NbCuGaAl (Pmmm) was studied in r²SCAN, where its bulk modulus B equals 151 GPa. Within r2SCAN+rVV10, ZrRb2Br2Cl4 (I4/mmm, no. 139) is found to have a formation enthalpy of -2.18 eV per atom. Within r2SCAN shifted to the HSE06 gap+SOC, YbBaI4 (P2/m, no. 10) is found to have a n(0) of 1.88, an ε∞ of 3.54, a 589 nm refractive index of 2.01, a Δn (long-wavelength limit) of 0.098, an optical birefringence at 589 nm of 0.199 and a direct absorption onset at α = 1 μm⁻¹ of 2.30 eV. Within r²SCAN, VCr5Ga2 (P-4m2) is found to have a Cr–Cr nearest-neighbor distance of 2.28 angstrom, a minimum vanadium–chromium bond distance d_min of 2.29 angstrom and a minimum chromium–gallium bond distance d_min of 2.56 angstrom. La3AgFe4O12 (Pm) was studied in r2SCAN+U, where its electronic DOS at the Fermi energy equals 0.35 per eV per atom. Within r²SCAN, Hf2ON2 (P21/c, no. 14) is found to have an energy above the ground-state hull of 94 meV atom⁻¹, a cohesive energy of the solid of 7.40 eV per atom, a ρ_calc of 11.43 g/cc and an E_form (SOC) of -2.371 eV per atom. Within r2SCAN+rVV10, SnAgYCl6 (P-31c, no. 163) is found to have a V/N of 27.3 Å³/atom. ScAgCaCl6 (P-31c, no. 163) was studied in r2SCAN+rVV10 shifted to the HSE06 gap, where its direct absorption onset at α = 1 μm⁻¹ equals 4.66 eV, its calculated absorption onset energy minus bandgap equals 0.23 eV, its direct absorption onset at α = 10 μm⁻¹ equals 4.77 eV, its absorption coefficient at 589 nm from direct transitions equals 0.00 per μm and its ideal solar cell efficiency for a 0.5 μm thick absorber with direct absorption only equals 0.0 %. CrSnO4 (I-4m2) was studied in HSE06, where its calculated band-gap energy equals 0.00 eV. orthorhombic carnegieite AlNaSiO4 was studied in r2SCAN+SOC, where its VB spin splitting equals 0.00 meV and its energy separation of the spin-split conduction bands equals 0.00 meV. In2Zn2Au3 (C2/m, no. 12) was studied in r²SCAN, where its width of the energy range where the principal components of Re ε differ in sign equals 0.00 eV and its ⟨ε2^inter⟩ (800–2500 nm) equals 44. Within r²SCAN, Ga3Ba4Si (Pmm2, no. 25) is found to have a G of 15.4 GPa, a Young's modulus of elasticity of 38.4 GPa, a Poisson ratio (ν) of 0.24, a ρ_calc of 4.69 g/cc, a bulk modulus under hydrostatic loading of 23.7 GPa and a universal anisotropy index A^U of 0.91. CsLi2TcBr8 (P-1) was studied in r2SCAN+rVV10, where its magnetic moment per atom equals 0.00 μB per atom. Within r²SCAN, AuRh2Zr (P4/mmm, no. 123) is found to have a ⟨ε2^inter⟩ (800–2500 nm) of 21. PtKIO6 (P312, no. 149) was studied in r²SCAN, where its calculated smallest direct band-gap energy Eg,dir equals 2.64 eV and its calculated electronic band gap Eg with SOC included equals 2.42 eV. Ga3Ho (P63/mmc, no. 194) was studied in r²SCAN, where its G equals 54.0 GPa, its Young's modulus of elasticity equals 132 GPa, its Poisson ratio (ν) equals 0.22, its ρ_calc equals 8.32 g/cc, its bulk modulus under hydrostatic loading equals 78.6 GPa and its universal anisotropy index A^U equals 0.07. In the lab, Ga3Ho (δ, β-PuAl3 type, P63/mmc) shows a density of 8.26 g/cm³ (X-ray diffraction). Within r2SCAN+rVV10, Rb4(O2)2Cl (P2/m) is found to have an energy above the ground-state hull of 92 meV atom⁻¹, a cohesive energy of the solid of 3.06 eV per atom and a ρ_calc of 3.08 g/cc. PtMn3Ti4 (Pmmm, no. 47) was studied in r²SCAN, where its average atomic basin volume of titanium from Bader analysis equals 9.8 Å³, its average atomic basin volume of manganese from Bader analysis equals 16.4 Å³ and its average atomic basin volume of platinum from Bader analysis equals 22.2 Å³. ScIr5Ga4 (P4/mmm) was studied in r²SCAN, where its Re(ε) at 633 nm equals 3.2 and its Im(ε) at 633 nm equals 13. HoZnPO (R-3m) was studied in HSE06 (remark: 4f levels left out), where its calculated smallest direct band-gap energy Eg,dir equals 1.97 eV. Within r2SCAN+rVV10, TcAgTlCl6 (P-31c, no. 163) is found to have a V/N of 27.9 Å³/atom. Au3Pd2Y3 (P-62m, no. 189) was studied in r²SCAN, where its plasma frequency equals 3.76 eV, its rms Fermi velocity ⟨v_F²⟩^(1/2) equals 4.30 ×10⁵ m/s, its λ × ρ0 equals 16.4 ×10⁻¹⁶ Ω m², its minimum unscreened plasma frequency equals 3.43 eV, its ħω_p (max) equals 3.91 eV and its ρ × λ (best axis) equals 16.0 ×10⁻¹⁶ Ω m². Ru2Ta3 (P4/mmm, no. 123) was studied in r²SCAN, where its Re(ε) at 633 nm equals 2.4 and its Im(ε) at 633 nm equals 20. Al2EuGe2 (P-3m1, no. 164) was studied in r2SCAN+U, where its mean local plus induced spin moment per Eu atom equals 7 μB. GaMnCrV (F-43m, no. 216) was studied in r²SCAN, where its magnetic moment at the V site equals -1.58 μB, its magnetic moment at the Cr site equals 2.21 μB, its magnetic moment at the Mn site equals 2.56 μB and its magnetic moment at the Ga site equals -0.05 μB. GaIrV6 (Amm2, no. 38) was studied in r²SCAN, where its average atomic basin volume of vanadium from Bader analysis equals 11.5 Å³, its average atomic basin volume of iridium from Bader analysis equals 22.3 Å³ and its average atomic basin volume of gallium from Bader analysis equals 15.8 Å³. PdCoSc2 (P4/mmm, no. 123) was studied in r²SCAN, where its Fermi-level DOS projected onto Sc 3d orbitals (per eV per Sc atom) equals 0.46, its Fermi-level DOS projected onto Co 3d orbitals (per eV per Co atom) equals 0.18 and its Fermi-level DOS projected onto Pd 4d orbitals (per eV per Pd atom) equals 0.13. Within r²SCAN, Al6Cu2Ni (Immm, no. 71) is found to have a V/N of 15.5 Å³/atom. Within r²SCAN, Mg4Sc3Y (P4/mmm, no. 123) is found to have a μ0M of 0.026 T and a spin polarisation P(EF) of -7 %. Within r²SCAN, YZr8 (I4/mmm) is found to have an average atomic basin volume of yttrium from Bader analysis of 18.7 Å³ and an average atomic basin volume of zirconium from Bader analysis of 24.8 Å³. Ni6NbTe2 (I4mm, no. 107) was studied in r²SCAN, where its Re(ε) at 633 nm equals -0.47 and its Im(ε) at 633 nm equals 28. BiGa2As (P-4m2, no. 115) was studied in r2SCAN+rVV10, where its imaginary part of the dielectric constant due to interband transitions at 0.5 eV equals 4.3, its imaginary part of the dielectric constant due to interband transitions at 0.75 eV equals 4.7, its imaginary part of the dielectric constant due to interband transitions at 1 eV equals 7.5, its imaginary part of the dielectric constant due to interband transitions at 1.25 eV equals 11, its imaginary part of the dielectric constant due to interband transitions at 1.5 eV equals 11 and its imaginary part of the dielectric constant due to interband transitions at 2 eV equals 12.